[DFT-r2SCAN] ZrCuZn2 in Cmcm: unscreened intraband plasma energy = 4.07 eV, minimum Drude plasma frequency over polarization directions = 3.51 eV, lowest plasmon energy ħω_pl = 14.80 eV, αs (opaque sample) = 41 %, fraction of daylight transmitted by a 10-nm-thick film = 20 %, hyperbolic window width = 0.00 eV
[DFT-HSE06] KHf(CO3)(PO4) in P21: theoretical electronic band gap = 6.8 eV
[DFT-r2SCAN] BaPdCuSb2 in P4/nmm: nearest-neighbour bond length d(Cu–Sb) = 2.71 Å, nearest-neighbour bond length d(Pd–Sb) = 2.71 Å, nearest-neighbour bond length d(Ba–Cu) = 3.52 Å
[r2SCAN+rVV10] CsRhIrSb2 in I-4m2: mean Bader charge on cesium atoms = 0.71 e, mean Bader charge on rhodium atoms = -0.39 e, mean Bader charge on iridium atoms = -0.73 e, mean Bader charge on antimony atoms = 0.21 e
[DFT-r2SCAN] BaAgAuGa2 in Imm2: volume per atom = 23 Å^3/atom
[DFT-r2SCAN] Co2NiZnN in P4/mmm: ρλ product along the least favorable axis = 20.3 ×10⁻¹⁶ Ω m², spin polarisation of the current = 25 %
[DFT-r2SCAN] Sr2GaAl3 in Pmm2: hyperbolic window width = 0.00 eV, mean imaginary dielectric constant ε₂ due to interband transitions at wavelengths of 800 to 2500 nm = 17
[r2SCAN+rVV10] AgGa4Te7 in Pmn21: m*_DOS (electrons) = 3.6 m_e, electron effective density of states (Nc) at 300 K = 1.7e+20 cm^-3, energy separation to the next conduction band of the same spin = 0.00 eV, hole effective mass = 0.71 m_e, density of states effective mass of holes = 2.8 m_e, hole effective density of states (Nv) at 300 K = 1.2e+20 cm^-3
[DFT-r2SCAN] CuPdOSe in P4/nmm: Cu-site Vzz = -5.05 ×10²¹ V/m², EFG asymmetry parameter η at the Cu site = 0.00, magnitude of e²qQ/h at the Cu site = 26.9 MHz, highest Cu NQR frequency = 13.4 MHz, O-site Vzz = 16.8 ×10²¹ V/m², EFG asymmetry parameter η at the O site = 0.00
[r2SCAN+rVV10] ScSb2S4Br in C2/m: bromine 4p occupation number per atom = 5.5, bromine 4p band centre (filled states only, valence band top at zero) = -2.75 eV
[DFT-r2SCAN] copper dialuminide in Pnma: imaginary part of the interband dielectric function at 0.5 eV = 94, imaginary part of the interband dielectric function at 0.75 eV = 69, imaginary part of the interband dielectric function at 1 eV = 45, imaginary part of the interband dielectric function at 1.25 eV = 30, imaginary part of the interband dielectric function at 1.5 eV = 34, imaginary part of the interband dielectric function at 2 eV = 27
[DFT-r2SCAN] Tl3Al2F9 in R-3c: mean Bader atomic volume of thallium = 27.5 Å^3, mean Bader atomic volume of aluminum = 3.1 Å^3, mean Bader atomic volume of fluorine = 14.2 Å^3